DFT results

tantalum arsenide (TaAs) [I4₁md, No. 109] / r2SCAN+SOC / volume 17.3 Å³/atom
Cd₂CsKP₂ [C2/m, No. 12] / r²SCAN / volume 30.2 Å³/atom